Calculated properties

## rock-salt GaN (Fm-3m), +1.6% uniaxial strain along [111]
DFT (PBE) results
remark: doubtful: the gap is so narrow that the bands may be inverted
harmonic mean of the directional hole effective masses: 0.652 m_e
observed: unstrained GaN (P63mc): hole mass 0.6 m_e (density-of-states)

## ordered AlSe0.5S0.5 (Pmn2_1, #31)
PBEsol+SOC results
harmonic mean of the directional hole effective masses: 0.888 m_e

## ScLa2AlO6 (R3)
DFT (PBE) results
harmonic mean of the directional hole effective masses: 1.963 m_e
arithmetic mean of the Voigt and Reuss shear moduli: 48.16 GPa
Hill-averaged Young's modulus: 127.7 GPa
elastic constant C11: 239.1 GPa
elastic constant C12: 100.8 GPa

## VTaO5 (Pm, #6)
DFT (PBE) results
harmonic mean of the directional hole effective masses: 2.172 m_e

## TiO2(B) (C2/m), +1.2% biaxial strain in the (010) plane
optB88-vdW results
harmonic mean of the directional hole effective masses: 4.059 m_e
E(ε) − E(0): 3.339 meV atom⁻¹
⟨σ∥⟩ (tension positive): 3.609 GPa
observed: unstrained TiO2 (anatase, I41/amd): hole mass 0.8 m_e

## TaBiPb2O6 (Amm2, #38)
DFT (LDA) results
harmonic mean of the directional hole effective masses: 0.584 m_e

## β-Si3N4 (P63/m)
PBE+D3 results
harmonic mean of the directional hole effective masses: 1.003 m_e

## CaBaPI (Pmm2, #25)
PBEsol+D3(BJ) results
remark: doubtful
harmonic mean of the directional hole effective masses: 1.092 m_e

## Ga4TeSeS2 (P3m1, #156)
PBE+D3(BJ) results
remark: doubtful: the gap is so narrow that the bands may be inverted
harmonic mean of the directional hole effective masses: 0.248 m_e

## monoclinic BiSrO3
DFT (r2SCAN) results
remark: doubtful
harmonic mean of the directional hole effective masses: 0.914 m_e

## Sn3PO4F3 (R3, #146), +0.5% biaxial strain in the (0001) plane
DFT (PBE) results
remark: doubtful
harmonic mean of the directional hole effective masses: 4.579 m_e

## Sn3S4Se2 (Cm, #8), -1.5% biaxial strain in the (001) plane
DFT (LDA) results
harmonic mean of the directional hole effective masses: 0.727 m_e